Simulation summary

When gaseous La(NH2)(OiPr)2⁻ (doublet, anion of: amidodiisopropoxolanthanum) is calculated with ωB97X-D3(BJ), the R_La–N is 2.356 Å, the central atom–ligand distance d(La–O) is 2.226 Å, the smallest angle between La–N and La–O bonds at the same La atom is 106 °, the largest N–La–O bond angle is 107 ° and the bond angle ∠(O–La–O) is 109 °.